DFT-r2SCAN gives a (110)-oriented surface of intermetallic MgPtCuIn [F4̄3m, cubic] (thickness t = 6.7 Å) an E_surf of 1.06 J m⁻².
SevenNet-l3i5 (machine-learned potential) predicts that a (100)-oriented surface of K₂MgGeS₄ [I4̄2m, tetragonal] (thickness t = 7.6 Å) has an E_surf of 0.15 J m⁻².
WC predicts that a (100)-oriented surface of lanthanum ruthenium germanide LaRu₂Ge₂ [I4/mmm, tetragonal] (thickness t = 4.3 Å) (remark: doubtful: it includes the strain energy of another functional's geometry) has an E_surf of 1.81 J m⁻².
BEEF-vdW gives a (112̄0)-oriented surface of Nb₄AlC₂P [P6̄m2, hexagonal] (thickness t = 6.4 Å) (remark: doubtful: it includes the strain energy of another functional's geometry) an E_surf of 2.55 J m⁻².
PET-MAD-S 1.6 (machine-learned potential) gives a (111)-oriented surface of L12 TiIr₃ (thickness t = 4.4 Å) an E_surf of 2.73 J m⁻².
DFT-PBEsol gives a (111)-oriented surface of copper silicide Cu₃Si [Pm3̄m, cubic] (thickness t = 6.2 Å) an E_surf of 1.29 J m⁻².
HISS+SOC predicts that a (010)-oriented surface of rubidium gold oxide Rb₄Au₂O [C2/m, monoclinic] (thickness t = 8.7 Å) (remark: doubtful: it includes the strain energy of another functional's geometry) has an E_surf of 0.16 J m⁻².
vdW-DF-cx predicts that the (110) surface of TaCuZn2 [P4mm] (7.9 Å film) has an E_surf of 2.39 J m⁻².